Computed values

α-cristobalite SiO2(101) with 4.9 Q³ silanols/nm², O atom (in C9H17N2O3Zr; bonded to C and O; accepting an H bond from O) of the adsorbed product of the step O-Zr(C5H5)(NMe2)2* + O3 → O-Zr(C5H5)(NMe2)(NMeCH2-OOOH)* (earlier: ZrCp(NMe2)3 binds at O-H and loses NMe2 as HNMe2), surface coverage 0.61 nm⁻²
functional: r2SCAN ΔSCF on r2SCAN+rVV10 geometries
remark: its lab check passed, but had no case like this; the product may have lower forms; less sure, as electrons probably drifted into a level that the hole pulls down
O 1s core-electron binding energy (CEBE) from the adsorbate-free substrate's vacuum level on a scale anchored to one measured line: 538.93 eV
O 1s binding energy shift relative to the substrate peak: 0.96 eV
O 1s core-level shift from the substrate line (final-state part only): -0.96 eV